Calculated properties

Task: estimate the harmonic transition-state theory on optB88-vdW//rev-vdW-DF2 result for the reaction Al(CH3)3* → Al(CH3)2* + CH3* on Al-terminated θ-CuAl2(001) precovered with 2.2 acac per nm² (1.83 nm² cell, acac: acetylacetonate) (remark: the same calculation in rev-vdW-DF2 missed its lab check on clean surfaces' barriers; the layer has a lower arrangement that the search missed; the layer rearranges into a higher form than its reference, and a lower one may exist; the barrier may be too low, as DFT didn't follow the whole path; getting through the layer probably has a higher barrier).
Answer: log₁₀ of the forward rate constant kf (s⁻¹) at 200 °C -2.4, log₁₀ of the forward rate constant kf (s⁻¹) at 300 °C -0.3, log₁₀ of the forward rate constant kf (s⁻¹) at 400 °C 1.1 and log10 of the reactive sticking coefficient at 300 °C, neglecting site blocking by the layer -11.3

Q: What does r2SCAN with semicore states give for a Ga atom (bonded to 4 O at 1.80 to 1.91 Å) (the lower in coupling of 2 such) in non-crystalline InGaZnO4 formed by cooling at 270 kelvin per picosecond (non-defective cell, melt-quench realization 1) (remark: such values missed their lab check; a learned potential made the glass; the sign means little, as η is near 1)?
A: The C_Q (e²qQ/h) of ⁷¹Ga is -19.3 MHz.

Q: What does rev-vdW-DF2 give for an ordered monolayer of the carboxylic acid C13H10O2 (R-COOH → RCOO* + ½ H2, R = biphenyl-4-yl) on bare Ru(0001) (3.97 molecules per nm², 2 per cell) (remark: this kind of calculation missed its lab check; such changes were mostly too negative)?
A: The overlayer-induced change in work function ΔW is -1.82 eV.

Q: What does HSE06 ΔSCF give for an O atom (bonded to 1 H at 0.97 Å, 1 Zr at 2.13 Å and 1 Hf at 2.18 Å; bonded to the added H; 1.1 Å into the orthorhombic Hf0.5Zr0.5O2 from the interface) at interstitial H (charge +1; 0.4 Å into the orthorhombic Hf0.5Zr0.5O2 from the interface) in a stack of (100)-oriented orthorhombic Hf0.5Zr0.5O2 on amorphous SiO2 (remark: atoms' shifts narrowly missed their lab check; one small model of the interface; the alloy is an ordered stand-in)?
A: The core-level O 1s binding-energy shift (relative to the mean line inside the orthorhombic Hf0.5Zr0.5O2 without the defect) is 2.31 eV.

Q: What does transition-state theory on rev-vdW-DF2//r2SCAN+rVV10 give for butylamine adsorbed on amorphous SiO2 with 4.1 OH per 100 Å² of surface (10 Pa gas pressure, 1.45 nm² cell) (remark: not checked against measurements; one patch of a glass that a learned potential made; the slab has a lower form)?
A: The log10(θ) at adsorption-desorption equilibrium for the intact molecule, 250 °C, reactions ignored is -2.0.

Q: What does PBEsol ΔSCF on r2SCAN+rVV10 geometries give for an F atom (in C4HF5; bonded to C; F-C 1.32 Å; one of 2 alike) of reacted hexafluorobutadiene (split into C4HF5 (with H from the slab, on N) and F (with no bond to the surface)) on AlN(0001) with 75% NH2 and 25% NH3 on the top-layer Al sites (coverage 1.00 × 10¹⁴ cm⁻²) (remark: not checked against measurements; the slab has an unscreened polarization field; other products may be lower)?
A: The EB(F 1s) − EB(F 1s of gaseous C4F6, site bonded to C at 1.31 Å) is -2.81 eV.

Q: What does transition-state theory on r2SCAN+rVV10 give for the reaction Mo(NtBu)2(NMe2)2 → Mo(NtBu)(NMe2)2* + NtBu* (Mo(NtBu)2(NMe2)2 = bis(tert-butylimido)bis(dimethylamido)molybdenum) on bare (111) face of copper (10 Pa gas pressure, 1.48 nm² cell) (remark: this method missed its lab check on sticking probabilities; the product can fall back, so it assumes a further step that takes 1 s; with estimated vibrations)?
A: The log10 of the net rate per site in s⁻¹ at 150 °C, ignoring competing reactions is 0.3, the log10 of the net rate per site in s⁻¹ at 250 °C, ignoring competing reactions is 2.4, the log10 of the net rate per site in s⁻¹ at 350 °C, ignoring competing reactions is 0.7 and the log10 of the net rate per site in s⁻¹ at 450 °C, ignoring competing reactions is -1.6.

Q: What does ωB97M-V//r2SCAN+rVV10 give for the reaction Al* + 3 F* + 2 CH4(g) → Al vacancy + AlF(CH3)2(g) + 2 HF(g) at a top Al atom (originally bonded to 5 F) on α-AlF3(01-12), five-coordinated site (1.92 nm² slab cell) (remark: r2SCAN+rVV10 missed its lab check on which materials etch)?
A: The overall reaction energy, normalized per atom removed is 9.13 eV.

Q: What does optB88-vdW//rev-vdW-DF2 give for the reaction SiFI3* → SiI3* + F* on Ni-terminated δ-Ni2Si(100) (axes b < a < c) (remark: the same calculation in rev-vdW-DF2 missed its lab check; only an estimate, as no saddle converged; further bonds break past the saddle)?
A: The activation barrier relative to the adsorbed reactant is 0.56 eV and the transition-state energy relative to the gas-phase reactant is -1.27 eV.

Task: estimate the HSE06 + Boltzmann transport with a constant mean free path result for tetragonal Hf4NiP (space group P4/mcc) (DFT-r2SCAN optimised crystal structure) (remark: not checked against measurements).
Answer: transverse Lorentz-force magnetoresistance Δρ/ρ (mean over three axes, B × MFP = 100 T nm) 4.3 %, transverse Lorentz-force magnetoresistance Δρ/ρ (mean over three axes, B × MFP = 1000 T nm) 110 %, longitudinal orbital magnetoresistance Δρ/ρ at Bℓ = 100 T nm, averaged over three axes 1.7 % and longitudinal orbital magnetoresistance Δρ/ρ at Bℓ = 1000 T nm, averaged over three axes 27 %

Q: What does PBE0-D3(BJ) give for the gas-phase reaction Hf(NMe2)(OMe)3 → Hf(NMe2)(OMe)2 + OMe (remark: not checked against measurements)?
A: The bond dissociation energy at 298 K (as an enthalpy) is 461.9 kJ mol⁻¹ and the ΔrS(298 K, 1 bar) is 160 J/(mol K).

Q: What does optB88-vdW on rev-vdW-DF2 geometries give for an ordered monolayer of the thiol C12H10S (R-SH → RS* + H*, R = biphenyl-4-yl, H* on a surface anion) on clean monoclinic HfO2(001) (remark: not checked against measurements; a small difference, which magnifies errors; at one density or more, includes a rearrangement of the surface)?
A: The grafting energy per additional molecule between grafting densities of 2.53 and 3.79 nm⁻² (negative = favourable) is -2.0 eV.

Task: estimate the RPA+rSE@PBEsol//r2SCAN+rVV10 result for HfCl4/hexagonal La2O3(0001) (clean) (associative (non-dissociative) adsorption at 0.83 nm⁻²) (remark: not checked against measurements).
Answer: adsorption energy (negative if bound) -2.68 eV

Task: estimate the r2SCAN result for a vacancy of Al next to interstitial H in alpha-Al2O3 (space group R-3c) (charge -2) (remark: such values missed their lab check, which had only other elements).
Answer: Al 2p binding energy shift relative to defect-free bulk in the initial-state approximation (single atom 2.5 Å from the defect centre) -0.74 eV, Al 2p binding energy shift relative to defect-free bulk in the initial-state approximation (single atom 2.7 Å from the defect centre) -1.15 eV, Al 2p binding energy shift relative to defect-free bulk in the initial-state approximation (single atom 2.8 Å from the defect centre) -0.51 eV, Al 2p binding energy shift relative to defect-free bulk in the initial-state approximation (single atom 2.9 Å from the defect centre) -1.46 eV, Al 2p binding energy shift relative to defect-free bulk in the initial-state approximation (single atom 3.0 Å from the defect centre) -1.18 eV and Al 2p binding energy shift relative to defect-free bulk in the initial-state approximation (single atom 3.1 Å from the defect centre) -0.47 eV

Task: estimate the HSE06 result for NH2 on Se's site in free-standing monolayer 2H-MoSe2 (remark: such sites, shapes and spins missed their lab check).
Answer: total magnetic moment (spin only) in charge state +1 0.0 μB, total magnetic moment (spin only) in charge state 0 1 μB and total magnetic moment (spin only) in charge state -1 0.0 μB

Task: estimate the HSE06 result for Pca2₁ ZrO2 with 6.25% Tb on cation sites, compensated by vacancies on 1.56% of O sites (no applied stress, random alloy modelled by one Zr30Tb2O63 SQS, single-domain, axis convention: 1 the longest axis, 3 parallel to P on the fluorite-referenced branch) (remark: not checked against measurements).
Answer: elastic stiffness coefficient c44 (Voigt notation) 78 GPa, elastic stiffness coefficient c55 (Voigt notation) 71 GPa and elastic stiffness coefficient c66 (Voigt notation) 107 GPa